Computed values

| Compound | Symmetry | Method | Effective valence band density of states (300 K) [per cm³] | VB1–VB2 splitting in the spin channel of the VBM [eV] | Energy separation between the spin-up and spin-down valence-band maxima [eV] |
|---|---|---|---|---|---|
| monoclinic Cs2AgU2S6 | C2/m, No. 12 | r²SCAN+rVV10 | 4.9e+19 | 0.60 | 1.11 |
| V6O7F5 | P1 | r²SCAN+U | 2.6e+20 | 0.09 | 2.30 |